gas-phase dissociation Mg(OH)(OiPr) → Mg(OiPr) + OH | CCSD(T)//ωB97X-D3(BJ) (remark: not checked against measurements) | bond dissociation energy at 0 K 4.70 eV
cleavage of the SnH$_{2}$F–F bond in gas-phase SnH$_{2}$F$_{2}$ | CCSD(T)//ωB97X-D3(BJ) (remark: not checked against measurements) | bond dissociation energy at 0 K 5.12 eV
cleavage of the BH$_{2}$–NH$_{2}$ bond in gas-phase BH$_{2}$(NH$_{2}$) | CCSD(T)//ωB97X-D3(BJ) (remark: not checked against measurements) | bond dissociation energy at 0 K 6.01 eV
gas-phase dissociation GeMe(NMe2) → GeMe + NMe2 | ωB97M-V//ωB97X-D3(BJ) (remark: not checked against measurements) | bond dissociation energy at 0 K 3.24 eV
cleavage of the VCl–Cl bond in gas-phase VCl$_{2}$ | ωB97M-V//ωB97X-D3(BJ) (remark: not checked against measurements) | bond dissociation energy at 0 K 4.74 eV
gas-phase dissociation BCl2(OiPr) → BCl2 + OiPr | r2SCAN-D4//ωB97X-D3(BJ) (remark: not checked against measurements) | bond dissociation energy at 0 K 5.54 eV
gas-phase dissociation AlCl(NHMe) → AlCl + NHMe | PBE0-D3(BJ)//ωB97X-D3(BJ) (remark: not checked against measurements) | bond dissociation energy at 0 K 2.19 eV
gas-phase dissociation NiCl2(NHMe2) → NiCl2 + HNMe2 | ωB97M-V//ωB97X-D3(BJ) (remark: not checked against measurements) | bond dissociation energy at 0 K 1.42 eV